Simulation summary

MgO (Fm-3m), Li on Mg's site, net spin 1 μB at charge 0 and 0 μB at charge -1; HSE06; transition level ε(0/-) measured from the VBM 0.38 eV; transition level ε(0/-) measured down from the CBM 6.16 eV [measured: MgO (Fm-3m): defect level above the valence band = 0.69 eV (single crystal, for Li, acceptor, Li on Mg site, thermal activation energy, thermally stimulated depolarisation), defect level above the valence band = 0.6 eV (for Li, acceptor on Mg site, hole release energy)]
cubic yttrium oxide, calcium substituting for yttrium adjacent to nitrogen substituting for oxygen, lowest-energy structure taken separately for each charge; HSE06 (remark: not checked against measurements); transition level ε(2+/+) measured from the VBM 2.05 eV; dε(+2/+1)/dP, referenced to the VBM -28 meV/GPa; pressure derivative of the (+2/+1) level depth below the conduction-band minimum 57 meV/GPa
wurtzite gallium nitride, cadmium substituting for gallium adjacent to a gallium-site vacancy, total magnetic moment 3 μB for q = -1 and 2 μB for q = -2; HISS (remark: the spin is unsure; the pair isn't bound at some charges; this method missed its lab check); transition level ε(-/2-) measured from the VBM 2.15 eV; transition level ε(-/2-) measured down from the CBM 1.91 eV
monoclinic zirconia (No. 14), carbon substituting for oxygen, O site with Zr coordination number 3 and average bond distance 2.09 Å, supercell moment 2 μB for charge +2, 1 μB for charge +1, metastable atomic arrangement for charge +1; DD-r²SCAN (remark: one charge is never the lowest (negative U); the spin is unsure); transition level ε(2+/+) measured from the VBM 3.44 eV; transition level ε(2+/+) measured down from the CBM 2.57 eV
α-GeSe (Pnma), interstitial C; DD-RSH-CAM (remark: a lower state may be missing; a charge may not be stable; this method missed its lab check); transition level ε(2+/+) measured from the VBM 0.30 eV
bixbyite indium oxide (No. 206), technetium substituting for indium, In site with O coordination number 6 and average bond distance 2.18 Å, supercell moment 2 μB for charge +2, 3 μB for charge +1, metastable atomic arrangement for charge +2; r2SCAN (remark: this method missed its lab check); transition level ε(2+/+) measured from the VBM 0.43 eV; transition level ε(2+/+) measured down from the CBM 1.24 eV
hexagonal lanthanum oxide (No. 164), strontium substituting for lanthanum adjacent to an oxygen-site vacancy, lowest-energy structure taken separately for each charge; DD-r²SCAN (remark: not checked against measurements); transition level ε(0/-) measured from the VBM 4.89 eV; dε(0/-1)/dP, referenced to the VBM 25 meV/GPa; pressure derivative of the (0/-1) level depth below the conduction-band minimum -22 meV/GPa
tetragonal BaTiO3 (P4mm), interstitial Li; DD-RSH-CAM (remark: the perfect host is probably unstable at 0 K; a lower state may be missing; this method missed its lab check); transition level ε(+/0) measured from the VBM 3.65 eV; transition level ε(+/0) measured down from the CBM 0.67 eV